Ti(NMe2)4 adsorbed on hydroxylated bixbyite Y2O3(111), with 3.1 bridging OH per nm², coverage 0.52 per nm², intact / r2SCAN+rVV10 (remark: not checked against measurements) / adsorption energy (negative if bound): -1.88 eV